Calculated properties

non-crystalline SiO2 with 4.1 F atoms per square nanometre, ligand transfer F* + Hhfac → hfac* + HF, which hands hfac to a top Si atom (originally bonded to 3 O and 1 F), in-plane supercell area: 1.45 nm2
functional: transition-state theory on rev-vdW-DF2//r2SCAN+rVV10
remark: r2SCAN+rVV10 missed its lab check on barriers; a lower path may exist; one patch of a glass that a learned potential made
log10 of the pseudo-first-order rate constant in s⁻¹ per free site, from the gas at 1 Torr and 150 °C: -12.2
log10 of the pseudo-first-order rate constant in s⁻¹ per free site, from the gas at 1 Torr and 250 °C: -10.0
log10 of the pseudo-first-order rate constant in s⁻¹ per free site, from the gas at 1 Torr and 350 °C: -8.5
common logarithm of the elementary-step rate constant in s⁻¹ at 150 °C, referenced to the adsorbed state: -5.0
common logarithm of the elementary-step rate constant in s⁻¹ at 250 °C, referenced to the adsorbed state: -1.8
common logarithm of the elementary-step rate constant in s⁻¹ at 350 °C, referenced to the adsorbed state: 0.4

β-Si3N4(0001) with surface group densities of 6.0 nm⁻² for NH2 and 6.0 nm⁻² for NH, etch step (*N)2(*NH)TiF + H2O(g) → (*N)2TiF(OH)···*NH2 (H2O adding across the Ti-N back bond (to *NH); Ti in place of the reacting Si atom), lateral cell size: 1.50 nm²
functional: transition-state theory on HSE06-D3(BJ)//r2SCAN+rVV10 with a ωB97M-V cluster correction
remark: r2SCAN+rVV10 missed its lab check on barriers
common logarithm of the rate in s⁻¹ per empty site for crossing the barrier from the gas at 1 Torr and 25 °C: -3.3
common logarithm of the rate in s⁻¹ per empty site for crossing the barrier from the gas at 1 Torr and 250 °C: -1.2
common logarithm of the rate in s⁻¹ per empty site for crossing the barrier from the gas at 1 Torr and 600 °C: 0.0
decadic logarithm of the barrier-crossing rate constant in s⁻¹ from the adsorbed state at 25 °C: -0.8
decadic logarithm of the barrier-crossing rate constant in s⁻¹ from the adsorbed state at 250 °C: 4.4
decadic logarithm of the barrier-crossing rate constant in s⁻¹ from the adsorbed state at 600 °C: 7.1

H-passivated Si(110), reaction Ge2H6(g) + H* → GeH3* + GeH4(g) (exchange with a surface group; the molecule's Ge atom gives one of its own H atoms to the leaving group, and takes the surface's) at a surface Si atom, 1.25 nm² simulation cell
functional: transition-state theory on HSE06-D3(BJ)//r2SCAN+rVV10
remark: not checked against measurements; a lower path may exist
lg(r/s⁻¹) per free surface site, gas → TS, 1 Torr, 400 °C: -6.0
lg(r/s⁻¹) per free surface site, gas → TS, 1 Torr, 600 °C: -3.8
lg(r/s⁻¹) per free surface site, gas → TS, 1 Torr, 800 °C: -2.4
lg(r/s⁻¹) per free surface site, gas → TS, 1 Torr, 1000 °C: -1.3
log k (base 10, s⁻¹) referenced to the adsorbed state, T = 400 °C: 1.9
log k (base 10, s⁻¹) referenced to the adsorbed state, T = 600 °C: 4.5

clean Ge(001)-2×1, reaction GeH4(g) → GeH3* + H* (dissociative adsorption) at neighbouring atoms of two dimers in one row (bare Ge and bare Ge), 2.56 nm² cell
functional: transition-state theory on r2SCAN+rVV10
remark: this method missed its lab check on barriers
lg(r/s⁻¹) per free surface site, gas → TS, 1 Torr, 300 °C: 0.6
lg(r/s⁻¹) per free surface site, gas → TS, 1 Torr, 400 °C: 0.9
lg(r/s⁻¹) per free surface site, gas → TS, 1 Torr, 500 °C: 1.2
log k (base 10, s⁻¹) referenced to the adsorbed state, T = 300 °C: 7.0
log k (base 10, s⁻¹) referenced to the adsorbed state, T = 400 °C: 7.8
log k (base 10, s⁻¹) referenced to the adsorbed state, T = 500 °C: 8.3

clean Si0.5Ge0.5(001)-2×1, strained to the lattice of Si (−2.0%), reaction AsH3(g) → AsH2* + H* (dissociative adsorption) at the two atoms of one dimer (bare Ge and bare Ge), 2.36 nm² cell
functional: transition-state theory on r2SCAN+rVV10
remark: this method missed its lab check on barriers; one random arrangement of the alloy
lg(r/s⁻¹) per free surface site, gas → TS, 1 Torr, 400 °C: 2.6
lg(r/s⁻¹) per free surface site, gas → TS, 1 Torr, 600 °C: 2.6
lg(r/s⁻¹) per free surface site, gas → TS, 1 Torr, 800 °C: 2.7
lg(r/s⁻¹) per free surface site, gas → TS, 1 Torr, 1000 °C: 2.7
log k (base 10, s⁻¹) referenced to the adsorbed state, T = 400 °C: 7.1
log k (base 10, s⁻¹) referenced to the adsorbed state, T = 600 °C: 8.4

SnF4(001) slab, ligand transfer F* + SiHCl(CH3)2 → Cl* + SiHF(CH3)2, which hands Cl to a top Sn atom (originally bonded to 6 F), in-plane supercell area: 1.65 nm2
functional: transition-state theory on HSE06-D3(BJ)//r2SCAN+rVV10
remark: r2SCAN+rVV10 missed its lab check on barriers; a higher saddle may lie on the way
log10 of the pseudo-first-order rate constant in s⁻¹ per free site, from the gas at 1 Torr and 150 °C: -6.0
log10 of the pseudo-first-order rate constant in s⁻¹ per free site, from the gas at 1 Torr and 250 °C: -4.9
log10 of the pseudo-first-order rate constant in s⁻¹ per free site, from the gas at 1 Torr and 350 °C: -4.1
common logarithm of the elementary-step rate constant in s⁻¹ at 150 °C, referenced to the adsorbed state: 4.5
common logarithm of the elementary-step rate constant in s⁻¹ at 250 °C, referenced to the adsorbed state: 6.1
common logarithm of the elementary-step rate constant in s⁻¹ at 350 °C, referenced to the adsorbed state: 7.2